Crystal	Space group	Case	Theory	Remark	Result
Sc4AgCu	P4/mmm	Au substituting for Cu, 1 in 4	HSEsol	-	electronic density of states near the Fermi level (within about 0.4 eV) 0.726 states/eV per atom; near-EF spin polarization 7.88 %; total magnetic moment per cell 10.57 μB; maximum spin magnetic moment on a single atom 0.478 μB
Hf4Ti4C5	R3m	Cl substituting for C (site 3 of 3), 1 in 10	hybrid DFT (HSE06)	-	electronic density of states near the Fermi level (within about 0.4 eV) 0.313 states/eV per atom
Co4 Mn1 Pd1	P2/m, monoclinic	point defect Pt_Pd, 1/6 substitution	DFT (PBEsol)	-	electronic density of states near the Fermi level (within about 0.4 eV) 1.066 states/eV per atom; near-EF spin polarization -33.52 %; total magnetic moment per cell 60.27 μB; maximum spin magnetic moment on a single atom 2.964 μB
Pd6AgSb	P4/mmm	Cd substituting for Ag, 1 in 4	TM	-	electronic density of states near the Fermi level (within about 0.4 eV) 0.782 states/eV per atom
Ba2 Cu1 O3	C2/m, monoclinic	-	DFT-LDA	-	electronic density of states near the Fermi level (within about 0.4 eV) 0.138 states/eV per atom
Ba4 Nb3 O10	I4/mmm, tetragonal	neutral point defect Vac_Ba (12-fold site), simulation box of 34 atoms	DFT (PBEsol)	-	electronic density of states near the Fermi level (within about 0.4 eV) 0.213 states/eV per atom
Cr4 Cu1 Se8 Sn1	I-4m2, tetragonal	-	DFT (r2SCAN)	-	electronic density of states near the Fermi level (within about 0.4 eV) 0.213 states/eV per atom; near-EF spin polarization 43.60 %; maximum spin magnetic moment on a single atom 3.111 μB
Al6 Co1 Cu2 Ir1	P3m1, trigonal	neutral point defect Cu_Co, simulation box of 40 atoms	r²SCAN+rVV10	-	electronic density of states near the Fermi level (within about 0.4 eV) 0.226 states/eV per atom
Ga6 Y1	P4/nbm, tetragonal	-	vdW-DF3-opt1	-	electronic density of states near the Fermi level (within about 0.4 eV) 0.209 states/eV per atom
IrPd3Ge2Si2	Pm	As substituting for Ge (site 2 of 2), 12.5% As	r²SCAN-L	-	electronic density of states near the Fermi level (within about 0.4 eV) 0.274 states/eV per atom
Cu3 Ta1	P4/mmm, tetragonal	neutral point defect Vac_Cu (8-fold site), simulation box of 32 atoms	rMS-RPBEl	-	electronic density of states near the Fermi level (within about 0.4 eV) 0.604 states/eV per atom
Al1 Mg4 Pt5	P4/mmm, tetragonal	neutral point defect Mg_Pt (site 1 of 3), simulation box of 40 atoms	hybrid DFT (HSE06)	-	electronic density of states near the Fermi level (within about 0.4 eV) 0.203 states/eV per atom
MgCu9Sn2	R-3m	Zn substituting for Cu (site 1 of 3), 11.1% Zn	vdW-DF3-opt1	-	electronic density of states near the Fermi level (within about 0.4 eV) 0.314 states/eV per atom
C5 Hf6	R-3m, rhombohedral	-	hybrid DFT (HSE06)	-	electronic density of states near the Fermi level (within about 0.4 eV) 0.347 states/eV per atom
Sn4PtSe10	P-3m1	neutral Sn vacancy (site 2 of 2), 45-atom cell	rVV10	-	electronic density of states near the Fermi level (within about 0.4 eV) 0.305 states/eV per atom
vanadium monoboride	I4_1/amd, tetragonal	-	DFT (r2SCAN)	-	electronic density of states near the Fermi level (within about 0.4 eV) 0.338 states/eV per atom
Rh5 V3	Amm2, orthorhombic	neutral vanadium-on-Rh antisite (site 3 of 3), simulation box of 32 atoms	hybrid DFT (HSE06)	doubtful: a missing or small moment may come from starting with too little spin, or none	electronic density of states near the Fermi level (within about 0.4 eV) 0.700 states/eV per atom
Sn2Ge5Si	Pm	-	SOGGA	-	electronic density of states near the Fermi level (within about 0.4 eV) 0.090 states/eV per atom
C1 Hf2 N1	R3m, rhombohedral	neutral point defect C_i, simulation box of 28 atoms	DFT (PBEsol)	-	electronic density of states near the Fermi level (within about 0.4 eV) 0.304 states/eV per atom
TiV5Pd2	P-4m2	-	DFT (PBEsol)	-	electronic density of states near the Fermi level (within about 0.4 eV) 1.197 states/eV per atom
MoW3	Fm-3m	-	DFT (PBEsol)	-	electronic density of states near the Fermi level (within about 0.4 eV) 0.519 states/eV per atom; Hill shear modulus 149.1 GPa; polycrystalline Young's modulus (Hill) 386.0 GPa; alloy formation energy referenced to the Im-3m phases of molybdenum and tungsten -4.612 meV atom⁻¹; Poisson's ratio (Voigt–Reuss–Hill average) 0.294; isotropic aggregate VP 5.451 km/s
Hf4 Ru7 Si6	Im-3m, cubic	neutral point defect Vac_Hf, simulation box of 34 atoms	hybrid DFT (HSE06)	-	electronic density of states near the Fermi level (within about 0.4 eV) 0.406 states/eV per atom
full-Heusler LiIrGa2	-	-	DFT-LDA	-	electronic density of states near the Fermi level (within about 0.4 eV) 0.411 states/eV per atom
C3 Nb5 Ta1	R3, rhombohedral	point defect Ti_Ta, 1/4 substitution	hybrid DFT (HSE06)	-	electronic density of states near the Fermi level (within about 0.4 eV) 0.261 states/eV per atom
Mn2FePt2Ni7	Cmmm	neutral Pt vacancy, 24-atom cell	hybrid DFT (HSE06)	doubtful: the cells may be in different spin or electronic states, so their differences needn't come from the stated change	electronic density of states near the Fermi level (within about 0.4 eV) 0.282 states/eV per atom; near-EF spin polarization -21.58 %; total magnetic moment per cell 35.28 μB
Ge1 Sn1 Te3	Ima2, orthorhombic	point defect In_Sn, 1/6 substitution	DFT-LDA	-	electronic density of states near the Fermi level (within about 0.4 eV) 0.363 states/eV per atom
Ca1 Mg1 Pd2 Si2	P-3m1, trigonal	-	HLE17	-	electronic density of states near the Fermi level (within about 0.4 eV) 0.420 states/eV per atom
Nb2 Ni1	I4/mcm, tetragonal	point defect Zr_Nb, 1/16 substitution	mBEEF	-	electronic density of states near the Fermi level (within about 0.4 eV) 1.029 states/eV per atom
Ca3 Mg1 Sr1	Pm-3m, cubic	point defect Li_Mg, 1/6 substitution	DFT (r2SCAN)	-	electronic density of states near the Fermi level (within about 0.4 eV) 1.003 states/eV per atom
Ni6 Se2 Sn1	Cm, monoclinic	-	DFT (r2SCAN)	-	electronic density of states near the Fermi level (within about 0.4 eV) 0.697 states/eV per atom
Hf1 N7 Ti4 Zr2	R3m, rhombohedral	point defect Pb_Ti (site 1 of 4), 25% Pb doping	HSEsol	-	electronic density of states near the Fermi level (within about 0.4 eV) 0.204 states/eV per atom
WPd12In3	P4/mmm	-	HSE12s	-	electronic density of states near the Fermi level (within about 0.4 eV) 0.286 states/eV per atom